Computed values

## Rh<sub>3</sub>Ti<sub>2</sub>Mg [P4/mmm]
optB88-vdW results
energy of formation: -0.8 eV/atom

## Pb<sub>2</sub>Zn<sub>2</sub>CaBa [P-3m1]
PET-OMAD-S (machine-learned potential) results
energy of formation: -0.4 eV/atom

## Ga<sub>2</sub>Ir<sub>4</sub>Cu<sub>3</sub> [P-3m1]
DFT-PBEsol results
energy of formation: -0.1 eV/atom

## MgYNS [R-3m]
optB86b-vdW results
remark: doubtful: it includes the strain energy of another functional's geometry
energy of formation: -1.4 eV/atom

## RuCo2Ag [P3m1]
MS2 results
remark: doubtful: it includes the strain energy of another functional's geometry
energy of formation: 0.3 eV/atom

## Hf<sub>2</sub>SiGeO<sub>8</sub> [I-4m2]
rVV10 results
energy of formation: -3.1 eV/atom

## Pd<sub>2</sub>ZrLuSb<sub>2</sub> [P-3m1]
DFT-PBEsol results
energy of formation: -0.8 eV/atom

## RhLiAgNaH<sub>6</sub> [F-43m]
DFT-r2SCAN results
energy of formation: -0.2 eV/atom

## TaVC [R3m]
SevenNet-l3i5 (machine-learned potential) results
energy of formation: -0.5 eV/atom

## Zn<sub>2</sub>CdMgTeS<sub>3</sub> [Cm]
optPBE-vdW results
energy of formation: -0.9 eV/atom

## SnK<sub>2</sub>H<sub>6</sub> [P-3m1]
RPA@r2SCAN results
energy of formation: 0.0 eV/atom

## CuBSe<sub>2</sub> [C2/m]
GAM results
energy of formation: 0.1 eV/atom

## VZrSe<sub>3</sub>Te [P3m1]
SCAN results
remark: doubtful: it includes the strain energy of another functional's geometry
energy of formation: -1.0 eV/atom

## AgSrSeCl [P4/nmm]
DFT-r2SCAN results
energy of formation: -1.6 eV/atom

## MoRuNi2 [Pmm2]
DFT-PBEsol results
energy of formation: 0.0 eV/atom

## Sr2CuO4 [I4/mmm]
RPA@r2SCAN results
energy of formation: -2.0 eV/atom